First-principles data

[r2SCAN] AlNb4C2P [P-6m2]: lattice constant a = 3.210 Å, lattice constant c = 12.70 Å
[r2SCAN+D3(BJ)] Sn2TaS4Se2 [P-3m1], Pb_Sn defect, 1 of 8 replaced: lattice constant a = 3.630 Å, lattice constant c = 18.12 Å, mean distance from the doped site to its 6 nearest neighbours = 2.689 Å, change in volume per atom = 0.631 %